Within RPBE//rev-vdW-DF2, the surface step MoO2Br2* + Zn* → MoO2Br* + ZnBr* on an Mo(110) slab carrying 14.3 preadsorbed Zn atoms per nm² (supercell area of 1.12 nm²) (remark: the top lies below the separated reactants or products) is found to have an E_act vs. separately adsorbed reactants of -0.15 eV.

the reaction Rh(cod)(Cp)* + O* → Rh(cyclo[CCHCHCHCH])(cod)* + OH* on Rh(100) (cod: 1,5-cyclooctadiene) was studied in RPBE//rev-vdW-DF2, where its E_act vs. separately adsorbed reactants equals 0.92 eV.

the reaction HCOOH* + O* → HCOO* + OH* on Ru(10-15) precovered with 8.9 O per nm² (1.35 nm² cell) was studied in rev-vdW-DF2 (remark: this method missed its lab check on clean surfaces' barriers; the layer rearranges into a higher form than its reference, and a lower one may exist; the search may have missed a lower arrangement of the layer; a lower minimum lies just before the saddle; the top lies below the separated reactants or products), where its E_act vs. separately adsorbed reactants equals -0.05 eV.

Within r2SCAN+rVV10//rev-vdW-DF2, the reaction MoF6* + Si* -> MoF5* + SiF* on silicon-terminated Mo3Si(110) precovered with 8.9 Si/nm² (supercell area of 1.35 nm²) (remark: the same calculation in rev-vdW-DF2 missed its lab check on clean surfaces' barriers; the barrier may be far too high, as the path may not begin at the reactant's lowest pose; the barrier may be too low, as DFT didn't follow the whole path; DFT didn't follow the whole path) is found to have an E_act vs. separately adsorbed reactants of 1.85 eV.

Within RPBE//rev-vdW-DF2, the reaction MoH2Cp2* + H* → MoHCp2* + H2* on Mo/Si-terminated tetragonal MoSi2(110) is found to have an E_act vs. separately adsorbed reactants of 0.33 eV.

Within RPBE//rev-vdW-DF2, the reaction Pt(CH2CHCH2)2* + H* → Pt(CH2CHCH2)* + CH3CHCH2* on Pt(111) (remark: the saddle is only one stage's, and another may be higher; DFT didn't follow the whole path) is found to have an E_act vs. separately adsorbed reactants of 0.88 eV.

the reaction HfCp2Cl2* + SiH3* → HfCp2Cl* + SiH3Cl* on Si-terminated HfSi(210) (axes b < c < a) was studied in rev-vdW-DF2 (remark: this method missed its lab check; only an estimate, as no saddle converged), where its E_act vs. separately adsorbed reactants equals 1.17 eV.

Within rev-vdW-DF2, *CH3CCH + *O → *CH2CCH + *OH on Ir(100) (remark: this method missed its lab check) is found to have an E_act vs. separately adsorbed reactants of 1.09 eV.